Computed values

a shorted capacitor of wurtzite AlN (0001) between Cr(110) electrodes, 8 cation planes thick, bcc Cr strained to fit the film, abrupt single-domain model, at the interface that the polarization points toward; r²SCAN+rVV10 (remark: not checked against measurements); distance from the film's outermost cations to the electrode's first plane 2.48 Å; buckling of the electrode's first plane 0.29 Å; Bader charge of the nearer half of the electrode -4.01 e/nm²; mean Bader charge of the film's outermost N -2.39 e; greatest height of the film's N beyond its outermost cations -0.63 Å